{"compound": "CdHgTe2", "space_group": "P-4m2", "system": "1 + 1 superlattice", "method": "r2SCAN", "calculated band gap [eV]": 0.3}
{"compound": "monoclinic Br3 I1 Pd2 S2", "space_group": "#6", "method": "rVV10", "calculated band gap [eV]": 0.0}
{"compound": "SnPbGe2Te6", "space_group": "P312", "system": "+1% biaxial strain in the (0001) plane", "method": "HSE12s+SOC", "calculated band gap [eV]": 0.0}
{"compound": "rhombohedral Al1 As4 Ga2 In1", "space_group": "#160", "method": "r2SCAN", "calculated band gap [eV]": 0.5}
{"compound": "hexagonal Lu1 Na1 O2", "space_group": "#194", "method": "r2SCAN", "calculated band gap [eV]": 4.2}
{"compound": "orthorhombic Au2 F6 Ra1", "space_group": "#71", "method": "HSE06", "calculated band gap [eV]": 0.0}
{"compound": "monoclinic Ca3 Pb1 Sn2 Te6", "space_group": "#12", "method": "evGW0@r²SCAN", "calculated band gap [eV]": 0.7}
{"compound": "triclinic Ag4 S2 Se1 Te3 Ti2", "space_group": "#1", "method": "r2SCAN", "calculated band gap [eV]": 0.4}
{"compound": "hexagonal Be1 S1 Te2 Zn2", "space_group": "#186", "method": "WC", "calculated band gap [eV]": 0.5}
{"compound": "cubic N2 W1", "space_group": "#227", "system": "+3.6% (001) biaxial strain, out-of-plane dimension fixed", "method": "GLLB-SC", "calculated band gap [eV]": 1.4}
{"compound": "monoclinic Ba3 P4 Zn2", "space_group": "#12", "method": "LAK", "remark": "doubtful: so small a gap may close between the k-points", "calculated band gap [eV]": 0.1}
{"compound": "Ru2Al3", "space_group": "I4/mmm", "system": "-3% biaxial strain in the (110) plane", "method": "AM05", "calculated band gap [eV]": 0.0}
{"compound": "tetragonal Cu1 Pd2 Zr1", "space_group": "#139", "system": "in the ZrPd2Au lattice", "method": "PBEsol", "calculated band gap [eV]": 0.0}
{"compound": "Ir2InGa", "space_group": "P4/mmm", "method": "LDA (VWN)", "calculated band gap [eV]": 0.0}
{"compound": "monoclinic N2 Se1 Zr2", "space_group": "#12", "method": "r2SCAN", "calculated band gap [eV]": 0.7}
{"compound": "tetragonal Ag2 Be1 I4", "space_group": "#121", "method": "HSE06", "calculated band gap [eV]": 3.6}